At the r²SCAN on HSE06 geometries level, hafnium-site tin adjacent to a copper interstitial in monoclinic HfO2 (charge +2, spin 1/2, about C1 symmetry, nucleus: O with 1 Cu at 1.91 Å, 2 Hf at 2.15 to 2.21 Å and 1 Sn at 2.17 Å, 1.91 Å from the atom with the most spin) shows a ∫(ρ↑ − ρ↓) dV over the atom's Voronoi cell of 0.105 electrons.

At the r²SCAN on HSE06 geometries level, silicon-site vanadium in 4H-SiC (4H polytype, charge -1, spin 1, on the quasi-cubic site of Si, about C3v symmetry, nucleus: C with 3 Si at 1.84 to 1.85 Å and 1 V at 2.03 Å, 2.03 Å from the atom with the most spin, mean of 3 alike) shows a ∫(ρ↑ − ρ↓) dV over the atom's Voronoi cell of 0.002 electrons.

At the DD-PBE0 on HSE06 geometries level, a substitutional platinum impurity adjacent to a substitutional tin impurity in diamond cubic Si (Fd-3m, No. 227) (charge +1, spin 1/2, about Cs symmetry, nucleus: Si with 1 Pt at 2.34 Å and 3 Si at 2.34 to 2.39 Å, 4.04 Å from the atom with the most spin, mean of 2 alike) shows a ∫(ρ↑ − ρ↓) dV over the atom's Voronoi cell of 0.066 electrons.